{"formula": "trigonal Ba3LaSb2O9", "sg": "No. 164", "xc": "DFT (r2SCAN)", "C_abs/V of a small sphere in water (400–700 nm) [μm²/μm³]": 3.2, "C_abs/V of a small sphere in water (700–1350 nm) [μm²/μm³]": 4.9}
{"formula": "tetragonal Y4RuRh", "sg": "No. 141", "xc": "DFT (r2SCAN)", "C_abs/V of a small sphere in water (400–700 nm) [μm²/μm³]": 18, "C_abs/V of a small sphere in water (700–1350 nm) [μm²/μm³]": 5.8}
{"formula": "rhombohedral Ta2V3Ga", "sg": "No. 166", "xc": "DFT (r2SCAN)", "C_abs/V of a small sphere in water (400–700 nm) [μm²/μm³]": 12, "C_abs/V of a small sphere in water (700–1350 nm) [μm²/μm³]": 4.5}
{"formula": "monoclinic Nb2Te3", "sg": "No. 11", "xc": "DFT (r2SCAN)", "C_abs/V of a small sphere in water (400–700 nm) [μm²/μm³]": 10, "C_abs/V of a small sphere in water (700–1350 nm) [μm²/μm³]": 5.4}